B2 Ta1 W1 (space group Pmc2₁, #26), spin-orbit: if heavy; Eliashberg theory (on r²SCAN's linear response, with PBEsol's spin-orbit correction); r2SCAN superconducting coherence length in the clean limit, including any spin-orbit correction: 73 nm; r2SCAN Fermi-surface spread of the superconducting gap Δ_k, including any spin-orbit correction: 32 %; r2SCAN λ⟨ω²⟩ with spin-orbit correction where applied: 865 meV²
Hf1 N3 Zr2 (space group P-3m1, #164), spin-orbit: if heavy; Eliashberg theory (on r²SCAN's linear response, with PBEsol's spin-orbit correction); r2SCAN superconducting coherence length in the clean limit, including any spin-orbit correction: 51 nm; r2SCAN Fermi-surface spread of the superconducting gap Δ_k, including any spin-orbit correction: 44 %; r2SCAN λ⟨ω²⟩ with spin-orbit correction where applied: 1199 meV²
ordered Ta₀.₅Nb₀.₅Te₃ (space group Amm2, #38), spin-orbit: if heavy; Eliashberg theory (on r²SCAN's linear response, with PBEsol's spin-orbit correction); r2SCAN superconducting coherence length in the clean limit, including any spin-orbit correction: 502 nm; λ⟨ω²⟩: 94 meV²
Co1 Mo1 Te4 (space group R3m, #160), spin-orbit: if heavy; Eliashberg theory (on r²SCAN's linear response, with PBEsol's spin-orbit correction); r2SCAN superconducting coherence length in the clean limit, including any spin-orbit correction: 82 nm; r2SCAN λ⟨ω²⟩ with spin-orbit correction where applied: 140 meV²